{"compound": "Ca4Cu2Al3", "space_group": "C2/m", "method": "DFT (r2SCAN)", "ε_2 at 3 eV excluding the intraband (Drude) term": 6.8, "ε_2 at 5 eV excluding the intraband (Drude) term": 4.5}
{"compound": "monoclinic BaMnGe2S6", "space_group": "#15", "method": "DFT (r2SCAN)", "energy offset ΔE to the next same-spin valence band [eV]": 0.04}
{"compound": "BPI3Br3", "space_group": "Pnma", "method": "r2SCAN+rVV10", "volume [A^3/atom]": 33.2}
{"compound": "hexagonal dinickel phosphide", "space_group": "#189", "method": "DFT (r2SCAN)", "mean Bader charge on nickel atoms [e]": 0.23, "mean Bader charge on phosphorus atoms [e]": -0.46}
{"compound": "orthorhombic BaBiS3", "space_group": "#19", "method": "r2SCAN+rVV10", "electron effective mass along a [m_0]": 0.65, "electron effective mass along b [m_0]": 4.0, "electron effective mass along c [m_0]": 5.7}
{"compound": "stillwellite-type PrGeBO5", "space_group": "#144", "method": "r2SCAN shifted to the HSE06 gap", "static refractive index n(0)": 1.80, "electronic contribution to the dielectric constant": 3.24, "real part of the complex refractive index at 589 nm": 1.82, "birefringence in the long-wavelength limit": 0.041, "birefringence at a wavelength of 589 nm": 0.043, "Abbe number V_d": 57}
{"compound": "K3MgTi7O16", "space_group": "P1", "method": "r2SCAN+U", "formation energy relative to the convex hull [meV per atom]": 0.0, "ρ [g cm⁻³]": 3.37}
{"compound": "Cs2AgCrCl6", "space_group": "Fm-3m", "method": "hybrid DFT (HSE06)", "largest sphere-integrated Cr moment magnitude [Bohr magnetons]": 2.81}
{"compound": "rhombohedral LaCeAl2O6", "space_group": "#155", "method": "r2SCAN+U", "average volume of lanthanum atoms by Bader partitioning [Å^3]": 16.4, "average volume of cerium atoms by Bader partitioning [Å^3]": 16.1, "average volume of aluminum atoms by Bader partitioning [Å^3]": 3.1, "average volume of oxygen atoms by Bader partitioning [Å^3]": 11.6}
{"compound": "orthorhombic V12Sn3As", "space_group": "#47", "method": "DFT (r2SCAN)", "per-atom electron population of the occupied V(3d) states": 4.0, "DOS-weighted average of E − E_F over occupied V 3d states [eV]": -1.45, "per-atom electron population of the occupied Sn(5s) states": 1.3, "DOS-weighted average of E − E_F over occupied Sn 5s states [eV]": -8.62, "per-atom electron population of the occupied Sn(5p) states": 3.3, "DOS-weighted average of E − E_F over occupied Sn 5p states [eV]": -3.41}
{"compound": "orthorhombic potassium tetrachloroplumbate(II)", "space_group": "#55", "method": "r2SCAN + SOC", "valence-band spin splitting [meV]": 0.00, "linear-in-k valence-band spin-splitting parameter [eV Å]": 0.00, "CB spin splitting [meV]": 0.00, "CB spin-splitting coefficient α [eV Å]": 0.00}
{"compound": "tetragonal Fe2Rh4InAl", "space_group": "#123", "method": "DFT (r2SCAN)", "shear modulus G [GPa]": 91.3, "E [GPa]": 238, "Poisson's coefficient ν": 0.30, "ρ [g cm⁻³]": 9.77, "bulk modulus [GPa]": 202, "universal anisotropy index (5G_V/G_R + K_V/K_R − 6)": 0.55}
{"compound": "InSbS4", "space_group": "P2/m", "method": "r2SCAN+rVV10", "Sb quadrupolar coupling magnitude [MHz]": 84.4, "maximum antimony nuclear quadrupole resonance (NQR) frequency [MHz]": 25.2}
{"compound": "monoclinic AgGaGe2Se6", "space_group": "#9", "method": "r2SCAN+rVV10", "average volume of silver atoms by Bader partitioning [Å^3]": 24.1, "average volume of gallium atoms by Bader partitioning [Å^3]": 14.1, "average volume of germanium atoms by Bader partitioning [Å^3]": 15.1, "average volume of selenium atoms by Bader partitioning [Å^3]": 32.3}
{"compound": "monoclinic Ni2PdGe2", "space_group": "#6", "method": "DFT (r2SCAN)", "per-atom electron population of the occupied Ge(4p) states": 2.9, "DOS-weighted average of E − E_F over occupied Ge 4p states [eV]": -4.37}
{"compound": "orthorhombic La3Pt2Si3", "space_group": "#63", "method": "DFT (r2SCAN)", "average volume of lanthanum atoms by Bader partitioning [Å^3]": 22.3, "average volume of platinum atoms by Bader partitioning [Å^3]": 26.5, "average volume of silicon atoms by Bader partitioning [Å^3]": 22.3}
{"compound": "tetragonal LaIrCuGa2", "space_group": "#129", "method": "DFT (r2SCAN)", "per-atom electron population of the occupied Cu(3d) states": 9.7, "DOS-weighted average of E − E_F over occupied Cu 3d states [eV]": -3.30, "per-atom electron population of the occupied Ga(4s) states": 1.2, "DOS-weighted average of E − E_F over occupied Ga 4s states [eV]": -6.59, "per-atom electron population of the occupied Ga(4p) states": 2.3, "DOS-weighted average of E − E_F over occupied Ga 4p states [eV]": -2.89}
{"compound": "tetragonal MnFeCo2", "space_group": "#123", "method": "DFT (r2SCAN)", "L*": 78, "CIELAB a*": 1, "CIELAB yellow-blue coordinate b*": -1, "chroma C*": 1}
{"compound": "orthorhombic TaW2MnB4", "space_group": "#25", "method": "DFT (r2SCAN)", "magnetisation μ_0M [T]": 0.39, "spin polarization at E_F [%]": 0.0}
{"compound": "rhombohedral Y8As3PS4", "space_group": "#166", "method": "DFT (r2SCAN)", "DOS(E_F) [per eV per atom]": 0.31}
{"compound": "rhombohedral Tl2PbTe2", "space_group": "#166", "method": "r2SCAN+rVV10", "per-atom electron population of the occupied Tl(6s) states": 1.7, "occupied Tl 6s band center relative to the valence band maximum [eV]": -5.66, "per-atom electron population of the occupied Tl(6p) states": 1.3, "per-atom electron population of the occupied Pb(6s) states": 1.9, "occupied Pb 6s band center relative to the valence band maximum [eV]": -7.94, "per-atom electron population of the occupied Pb(6p) states": 1.8}
{"compound": "orthorhombic Y3MgRhIr2Sn2", "space_group": "#38", "method": "DFT (r2SCAN)", "resistivity × MFP, worst axis [×10⁻¹⁶ Ω m²]": 48.4}
{"compound": "ScPd5Ga", "space_group": "P4/mmm", "method": "DFT (r2SCAN)", "L*": 80, "CIELAB a*": -2, "CIELAB yellow-blue coordinate b*": -3, "chroma C*": 3}
{"compound": "tetragonal La2SnSb4", "space_group": "#115", "method": "r2SCAN+rVV10", "resistivity × MFP, worst axis [×10⁻¹⁶ Ω m²]": 74.6}